Formula	Symmetry	Case	Theory	Result
MnCl₃	R3̄c	-	r2SCAN+rVV10	enthalpy of formation -1.34 eV per atom
PbTe	P63/mmc	temperature: 600, bands: hse06, doping: 20	Boltzmann transport in two models of scattering (r2SCAN's bands fitted to HSE06's, with spin-orbit coupling)	two-signed Seebeck coefficient at 600 K -8 μV/K
Si₂B₃O₄N₃	Cm	wavelength: 1064	at 1064 nm, r2SCAN carried to HSE06's gap by Miller's rule	highest phase-matchable effective SHG coefficient at 1064 nm 3.08 pm/V; d_eff²/n³ for phase-matched SHG at 1064 nm 2.07 pm²/V²; powder d_eff (λ = 1064 nm) 2.33 pm/V; largest second-harmonic d coefficient for all-parallel polarisations at a fundamental wavelength of 1064 nm 4.25 pm/V
Li₂Hg₂In	P4/mbm	-	a learned potential, harmonic, on a structure that the potential relaxed and DFT didn't	wavenumber of the lowest-lying q = 0 optical phonon computed with an ML potential (negative for an unstable mode) 33 cm-1; highest zone-centre mode wavenumber from an ML force field neglecting LO/TO splitting 345 cm-1; phonon ω_min over cell-doubling q (ML potential, < 0 if imaginary) 28 cm-1; largest imaginary phonon frequency from a machine-learning potential (given as negative, 0 if none) 0 cm-1; highest phonon frequency from a machine-learned interatomic potential 349 cm-1; ⟨ωph⟩ (ML potential) 151 cm-1
HfHgBi	P4/nmm	-	r2SCAN	V/N 25.2 Å³ per atom
gamma-Ag₁₀Te₄Br₃	-	-	r2SCAN, of the electrons alone	index of refraction 3.093; refractive index anisotropy (Δn) 0.032
BiSn2Te2	R3m	compare: mixture	PBEsol against the same mixture	ΔE vs. competing-phase mixture (PBEsol) 129 meV per atom
ScTiN₂	Fd3̄m	-	r2SCAN	smallest principal value of ħω_p 5.04 eV; planar-surface αs 44 %; visible light transmittance of a film 200 nm thick 1 %; middle principal plasma frequency normalised by the highest 1